First-principles data

When LuTaO4 [P-4m2, tetragonal] is calculated with DFT-PBE (remark: doubtful), the formation energy from the elements is -3.01 eV/atom.
When SrTiO3 [P4mm] is calculated with DFT-PBEsol (remark: doubtful: it includes the strain energy of another functional's geometry), the formation energy from the elements is -3.23 eV/atom. Experiment gives SrTiO3 (Pm-3m) a formation enthalpy of -1672.4 kJ/mol (298 K).
We ran DFT-PBE on CaPbHf2O6 [P4/mmm, tetragonal] (remark: doubtful) and found that its formation energy from the elements is -2.82 eV/atom.
When Cd5Zn5S2Te8 [Cm] is calculated with DFT (LDA) (remark: doubtful: it includes the strain energy of another functional's geometry), the formation energy from the elements is -0.42 eV/atom.
When Zr5Al2C3 [R-3m, rhombohedral] is calculated with PET-OMAD-S (machine-learned potential), the formation energy from the elements is -0.77 eV/atom.
We ran RPBE on Cd3Zn3SSe5 [P3m1, trigonal] and found that its formation energy from the elements is -0.66 eV/atom.
When ordered Sc0.5Al0.5N [R3m, rhombohedral] is calculated with RPBE, the formation energy from the elements is -1.45 eV/atom.
We ran r2SCAN+rVV10 on ZrPtS4 [C2/m] and found that its formation energy from the elements is -1.09 eV/atom.
We ran DFT-r2SCAN on BaSrZr2O6 [Amm2] (started as Amm2) (remark: doubtful: it includes the strain energy of another functional's geometry) and found that its formation energy from the elements is -3.61 eV/atom.
When PbMg2SeTe2 [Imm2, orthorhombic] is calculated with DFT (LDA) (remark: doubtful: it includes the strain energy of another functional's geometry), the formation energy from the elements is -0.63 eV/atom.
When Re2SeMoO12 [P4mm, tetragonal] is calculated with DFT-r2SCAN (remark: doubtful: it includes the strain energy of another functional's geometry), the formation energy from the elements is -1.39 eV/atom.
When LiAgO [P-42m, tetragonal] is calculated with SevenNet-0 (machine-learned potential), the formation energy from the elements is -0.87 eV/atom.